r²SCAN ΔSCF on r²SCAN+rVV10 geometries predicts that a surface F atom (bonded to Al; accepting an H bond from Cl; 0.4 Å above the adsorbate-free surface's top heavy atom) beside intact adsorbed HCl on amorphous Al2O3 with 7.2 F per nm² (coverage 0.90 per nm²) (remark: its lab check passed, but had no case like this; one small patch, and a learned potential made the glass; the surface is metastable, as it has a lower form; a bond of the surface opens) has a core-level F 1s binding energy (from the vacuum level of the adsorbate-free surface, calibrated to one measured line) of 691.97 eV. PBEsol ΔSCF on r²SCAN+rVV10 geometries predicts that an F atom (in ClF; bonded to Cl) of reacted ClF3 (split into ClF2 (on Ru) and F (on Ru)) on H/Ru(0001) (1 ML, fcc hollow) (coverage = 0.99/nm2) (remark: its lab check passed, but had no case like this; other products may be lower) has a core-level F 1s binding energy (from the Fermi level, calibrated to one measured line) of 683.29 eV. r²SCAN ΔSCF on r²SCAN+rVV10 geometries gives an F atom (bonded to Xe, and to Si of the surface) of intact adsorbed XeF2 on dried amorphous SiO2, with strained, exposed Si and 1.4 free OH per nm² (coverage 0.69 per nm²) (remark: its lab check passed, but had no case like this; one small patch, and a learned potential made the glass; the surface is metastable, as it has a lower form; at best metastable, as a reacted form is lower; less sure, as electrons probably drifted into a level that the hole pulls down) a core-level F 1s binding energy (from the vacuum level of the adsorbate-free surface, calibrated to one measured line) of 692.83 eV. PBEsol ΔSCF on r²SCAN+rVV10 geometries gives an F atom (in CF2; bonded to C; one of 2 alike) of reacted CF3 (split into CF2 (on Si) and F (on Si)) on pristine NiSi(010) in the Pnma setting with b as the smallest lattice parameter (coverage = 0.89/nm2) (remark: its lab check passed, but had no case like this; the thin slab distorts; the surface is metastable, as it has a lower form; other products may be lower) a core-level F 1s binding energy (from the Fermi level, calibrated to one measured line) of 685.97 eV. r²SCAN ΔSCF on r²SCAN+rVV10 geometries predicts that an F atom (bonded to Si of the surface; one of 2 alike) of reacted XeF2 (split into Xe (with no bond to the surface) and 2 × F (on Si)) on unpassivated silicon (100) in the p(2×2) tilted-dimer structure (coverage = 0.85/nm2) (remark: its lab check passed, but had no case like this; other products may be lower) has a core-level F 1s binding energy (from the vacuum level of the adsorbate-free surface, calibrated to one measured line) of 690.45 eV. PBEsol ΔSCF on r²SCAN+rVV10 geometries gives an F atom (bonded to Hf of the surface; accepting an H bond from O) of reacted HF (split into F (on Hf) and H (on O)) on pristine (1̄11) facet of m-HfO₂ (coverage = 0.76/nm2) (remark: its lab check passed, but had no case like this; other products may be lower) a core-level F 1s binding energy (from the vacuum level of the adsorbate-free surface, calibrated to one measured line) of 689.23 eV. PBEsol ΔSCF on r²SCAN+rVV10 geometries gives an F atom (bonded to 3 Mo of the surface; one of 2 alike) of reacted hexafluorobutadiene (split into C4F4 (on Mo) and 2 × F (on Mo)) on clean Mo(110) surface (coverage = 0.89/nm2) (remark: its lab check passed, but had no case like this; other products may be lower) a core-level F 1s binding energy (from the Fermi level, calibrated to one measured line) of 684.67 eV. HSE06 ΔSCF on r²SCAN+rVV10 geometries gives an F atom (bonded to Hf; accepting an H bond from N; F-Hf 1.95 Å) of intact adsorbed HfF4 on amorphous Si3N4 with 4.3 NH2 and 4.3 NH per nm² (coverage 0.86 per nm²) (remark: its lab check passed, but had no case like this; one small patch, and a learned potential made the glass; the surface is metastable, as it has a lower form) a core-level F 1s binding energy (from the vacuum level of the adsorbate-free surface, calibrated to one measured line) of 688.97 eV. HSE06 ΔSCF on r²SCAN+rVV10 geometries predicts that a surface F atom (bonded to Al; level with the adsorbate-free surface's top heavy atom; one of 3 alike) beside intact adsorbed HfCl4 on AlN(0001) with 0.75 F per top-layer Al atom (coverage = 1.00/nm2) (remark: its lab check passed, but had no case like this; the slab has an unscreened polarization field; the slab's own field lowers the top's lines by roughly 0.55 eV against the substrate's; a bond of the surface opens) has a core-level F 1s binding energy (from the vacuum level of the adsorbate-free surface, calibrated to one measured line) of 690.11 eV.